Computed values

PBEsol ΔSCF on r2SCAN+rVV10 geometries predicts that a Si atom (in Cl4Si2; bonded to Cl and Si, and to 2 O of the surface) of the adsorbed product of the step O-H* + O-Si(SiCl3)Cl2* → (O)2Si(SiCl3)Cl* + HCl (earlier: Si2Cl6 binds at O-H and loses Cl as HCl; SiCl3 = trichlorosilyl) on hydroxylated α-Al2O3(0001) surface with 15.3 bridging OH groups per nm² (coverage 0.73 per nm²) (remark: its lab check passed, but had no case like this; the product may have lower forms) has a Si 2p3/2 binding energy (referenced to the vacuum level of the adsorbate-free surface, calibrated to one measured line) of 106.01 eV.
HSE06 ΔSCF on r2SCAN+rVV10 geometries gives a surface C atom (bonded to 3 H, and to C of the adsorbate; 1.0 Å above the adsorbate-free surface's top heavy atom) beside reacted EtCOOH (turned into C4H9O2 (with CH3 from the slab, on Si)) on a-SiO2 carrying 2.1 trimethylsilyloxy groups and 2.1 OH per square nanometre (coverage 0.69 per nm²) (remark: its lab check passed, but had no case like this; one small patch, and a learned potential made the glass; the surface is metastable, as it has a lower form; other products may be lower) a C 1s binding energy (referenced to the vacuum level of the adsorbate-free surface, calibrated to one measured line) of 289.69 eV.
PBEsol on r2SCAN geometries predicts that substitutional Zn on the Cu site in amorphous Cu50Zr50 (mean over sites) (remark: not checked against measurements; a learned potential made the glass) has an E_sub (vs. bulk Zn and bulk Cu) of -0.11 eV.
r2SCAN+rVV10 predicts that the band of the antisymmetric C-H stretch of CH3 bonded to N (the lower in wavenumber of 2 such; 5 modes per cell) at the reacting site after the step Si-H* + Hf(NEtMe)4 → Si-Hf(NEtMe)3* + HNEtMe on H:Si0.5Ge0.5(100)-2×1 with both atoms of every dimer singly H-terminated (1.2 nm² cell) (remark: not checked against measurements; one random arrangement of the alloy; the product may have lower forms) has a per-cell infrared absorption intensity for light polarized normal to the surface of 31 km/mol.
PBEsol on r2SCAN geometries predicts that vacancy-mediated migration of Co in Ni1 Si2 [Fm-3m] (on Ni's site, paired with a vacancy of Ni) (remark: not checked against measurements; an upper bound; activation energies built on it missed their lab check) has a barrier to long-range 3D migration of 3.80 eV and a maximum saddle-point energy of the dopant-moving jumps, with the lowest dopant–vacancy pair as zero of 3.79 eV.
DD-PBE0 + transition-state theory with r2SCAN prefactors gives an O vacancy occupied by two H in amorphous In-Ga oxide with In:Ga = 1:2 (mean over sites) (remark: a learned potential made the glass; not checked against measurements; only 4 of 8 sites gave a value; a larger cell would probably lower r2SCAN's barrier at some sites) a log10 of the per-second rate, lowest barrier, for 2 M–H → M–H + hydroxyl at charge 0 and 100 °C of 0.0, a log10 of the per-second rate, lowest barrier, for 2 M–H → M–H + hydroxyl at charge 0 and 250 °C of 3.8 and a log10 of the per-second rate, lowest barrier, for 2 M–H → M–H + hydroxyl at charge 0 and 400 °C of 5.9.
ωB97X-D3(BJ) gives the gas-phase ligand exchange SnH2Cl2 + AlH3 → SnH3Cl + AlH2Cl a Sn–H internuclear separation for the new bond in the first-listed product of 1.70 Å, a first-product Mayer bond order for the newly created Sn–H bond of 0.94, a Hirshfeld atomic charge of tin in product 1 of 0.45 e, a r_Al–Cl (new bond in product 2) of 2.10 Å, a Mayer bond order of the second product's new aluminum–chlorine bond of 1.18 and a Hirshfeld partial charge q(Al) in the second product of 0.52 e.
r2SCAN+rVV10 predicts that an O atom (bonded to C, and to 2 Mo of the surface; one of 2 alike) of intact adsorbed tricarbonyl(1,3-cyclohexadiene)ruthenium on Mo(110), with half a layer of O in threefold hollows (2×1) (coverage 0.89 per nm²) (remark: a bond of the surface opens) has an O–C bond length of 1.33 Å, a shortest adsorbate–surface O–Mo distance of 2.16 Å, a d_max(O–Mo) to the surface of 2.18 Å and a z − z(top heavy atom of the adsorbate-free surface) of 0.6 Å.
BEEF-vdW on rev-vdW-DF2 geometries predicts that an ordered monolayer of the amine C10H6F17N (R-NH2 → RNH2*, R = 1H,1H,2H,2H-perfluorodecyl) on bare (110)-oriented RuAl surface (3.19 molecules per nm², 2 per cell) (remark: not checked against measurements; r2SCAN+rVV10's magnetism here may be an artefact) has a ΔE_rxn per molecule (vs uncoated surface + gas, negative if favourable) of -1.52 eV and a substrate work function before coating of 4.91 eV.
PBEsol on HSE06 geometries predicts that a complex of Ga-site Ge and Ga-site Mn in Ga1 N1 (charge +1, spin 2, about C1 symmetry, nucleus: Mn with 4 N at 1.92 to 2.08 Å, part of the defect and with the most spin) (remark: not checked against measurements) has a nuclear quadrupole coupling constant of ⁵⁵Mn of 81.1 MHz.
r2SCAN+rVV10 gives the reaction N-H* + N-Ti(OiPr)3* → (N)2Ti(OiPr)2* + iPrOH (later ligand exchange; following N-H* + Ti(OiPr)4 → N-Ti(OiPr)3* + iPrOH; the grafted Ti is bonded to one NH of the surface) on β-Si3N4(0001) with 6.0 NH2 and 6.0 NH per nm² (1.50 nm² cell) (remark: not checked against measurements) a reaction energy at the most stable site found, to the separated products of 1.22 eV.
DD-r2SCAN + one-dimensional multiphonon theory with HSE06 coupling predicts that a complex of a substitutional S dopant and a substitutional Sn dopant in Ge (net spin 1 μB at charge +1 and 0 μB at charge 0) (remark: it has rearranged away from the named sites; one vibration describes it poorly; such values missed their lab check badly, and real capture can be far faster) has a direct non-radiative multiphonon capture cross-section for holes at room temperature, defect initially in charge state 0 of 9.8e-15 cm².
DLPNO-CCSD(T)/CBS//B3LYP-D4 plus ωB97M-V/SMD solvation gives the reaction in water of the OH⁻ anion with the silicon nitride model compound Si(OH)3-NH2 to break the Si–N bond (2 further explicit waters, etchant at 1 mol/L, associative path) (remark: this method missed its lab check; the change with temperature is unreliable; ωB97M-V's Si-N barriers are far below those from measured etch rates) a log10 k (Eyring, per bond, k in s⁻¹, 80 °C, 1 M etchant) of 5.2.
r2SCAN+rVV10 on rescaled r2SCAN geometries predicts that interstitial B diffusion in Al1 Mo3 [Pm-3n] (remark: not checked against measurements) has an Em (3D diffusion, without ZPE) of 0.60 eV and a migration energy Em for three-dimensional diffusion including r2SCAN ZPE of 0.56 eV.
PBEsol on HSE06 geometries gives a complex of O-site N and In-site W in Ga1 In1 O4 Zn1 [P2/m] (Ga and Zn ordered in rows, charge +1, spin 1/2, on the In site with 6 O at a mean 2.19 Å and the O site with 1 Ga and 3 In at a mean 2.15 Å, about Cs symmetry, nucleus: Ga with 4 O at 1.88 to 2.08 Å and 1 N at 2.04 Å, 3.48 Å from the atom with the most spin) (remark: sensitive to the k-mesh) a ⁶⁹Ga nuclear quadrupole coupling eQV_zz/h of 8.41 MHz and a net unpaired spin inside the atomic Voronoi polyhedron of -0.001 electrons.
r²SCAN gives fluorine at the Σ9 (114)[1-10] symmetric tilt grain boundary in fcc copper (most stable site, one solute atom per 1.08 nm²) a distance from the F solute to the nearest Cu atom of 2.26 Å, a Bader charge of the F solute of -0.76 e and a F solute Voronoi volume of 11.6 Å³.
B3LYP-D4/C-PCM predicts that the aqueous cleavage of the Si-O bond of Si(OH)3-OSiH3 (a cluster model of SiO2) by H3PO4 (2 further explicit waters, etchant at 1 mol/L, associative path) (remark: this method missed its lab check) has a rise in G at 25 °C evaluated between the same two points as the ωB97M-V barrier of 68.9 kJ mol⁻¹.
r²SCAN predicts that an excess nitrogen atom in a-Ru80P20 (in one cell, at the highest saddle of the easiest endless path, with nearby atoms Ru 1.87, Ru 1.89, Ru 1.95, Ru 2.00 Å away) (remark: a learned potential made the glass; no mode is imaginary here, as the unstable one also moves the host) has a lowest of the three local vibrational mode (LVM) frequencies of N in the frozen host of 269 cm⁻¹, a N vibrational frequency (host atoms fixed, middle of three modes) of 557 cm⁻¹ and a highest of the three N vibrational frequencies with host atoms fixed of 840 cm⁻¹.
RPBE//rev-vdW-DF2 predicts that the reaction Pt(CH3)3(Cp)* → Pt(CH2)(CH3)2(Cp)* + H* on Si-terminated PtSi(011) (axes b < a < c) precovered with 15.8 Si per nm² (1.58 nm² cell) (remark: the search may have missed a lower arrangement of the layer; it binds differently on the clean surface) has a ΔΔE_TS (covered − clean, each vs. gas phase) of 0.69 eV.
r2SCAN with HSE06 band edges gives an interstitial Ag atom in B-Nb2O5 (remark: a lower state may be missing; a charge may not be stable; such peaks were too low in GaN) a peak emission energy Eem for electron capture at charge +2 (if radiative) of 1.53 eV.
binary-encounter-Bethe (BEB) theory on G0W0 levels//ωB97X-D3(BJ) predicts that gaseous BH2(vinyl) (name: vinylborane) (remark: not checked against measurements) has a ⟨σ_ion v⟩ for Maxwellian electrons at kT_e = 2 eV of 1.4e-16 m³/s, a ⟨σ_ion v⟩ for Maxwellian electrons at kT_e = 3 eV of 1.3e-15 m³/s, a ⟨σ_ion v⟩ for Maxwellian electrons at kT_e = 5 eV of 9.7e-15 m³/s and a ⟨σ_ion v⟩ for Maxwellian electrons at kT_e = 10 eV of 5.4e-14 m³/s.
spin-polarized r2SCAN+rVV10 on geometries relaxed without spin gives an orthorhombic (Pca2_1) Hf0.5Zr0.5O2(001) ferroelectric capacitor with O-terminated RuO2(100) electrodes at zero bias (8 cation planes thick, ordered alloy, rutile RuO2 strained to fit the film, abrupt single-domain model, polarization counted from cubic fluorite, with 1 O added for each outermost cation at its top interface, polarized toward the top interface) (remark: the same calculation in HSE06 missed its lab check; carriers spilled into the film in r2SCAN+rVV10, so barriers and fields reflect a pinned band edge, not the interface) an electron SBH at the interface on the tail side of the polarization vector of 3.72 eV, an electron barrier height for polarization directed toward the interface of 5.19 eV, a p-type SBH (polarization away from the interface) of 0.96 eV and a hole barrier height for polarization directed toward the interface of -0.52 eV.
HISS gives a complex of a substitutional Mg dopant and an interstitial H atom in C [Fd-3m] (net spin 1 μB at charge 0 and 0 μB at charge -1) (remark: such values missed their lab check) a vertical PL energy, conduction band electron captured by the defect at q = 0 of 3.46 eV, an optical ionization energy (vertical) for electron detrapping from charge -1 of 3.92 eV, a vertical emission energy for radiative hole capture at charge state -1 of 2.10 eV and a vertical optical transition energy for hole ionization at q = 0 of 2.56 eV.
transition-state theory on RPBE//r2SCAN+rVV10 predicts that the reaction H2(g) + CH3* → H* + CH4(g) (exchange with a surface group; the molecule's H atom bonds to the surface group's C atom, and the rest of the molecule stays on the surface) at a surface In atom on otherwise clean InN(11-20) surface (a neighbouring N bears H, 1.40 nm² cell) (remark: not checked against measurements) has a decadic logarithm of the rate per available site in 1/s, from the gas phase over the barrier, at 1 Torr and 400 °C of -7.3, a decadic logarithm of the rate per available site in 1/s, from the gas phase over the barrier, at 1 Torr and 550 °C of -5.4 and a decadic logarithm of the rate per available site in 1/s, from the gas phase over the barrier, at 1 Torr and 700 °C of -4.0.